Simulation summary

O vacancy with 2 H added, near the interface between amorphous HfO2 and the amorphous SiO2 beneath it (model 2), depth in a-HfO2 = 1.0 Å, relative to interface 1 | HSE (remark: one site in one model; the passivant doesn't stay bonded at the defect; this method missed its lab check) | isotropic HFCC (177Hf) of the atom with the largest spin population, charge state +3 626.7 MHz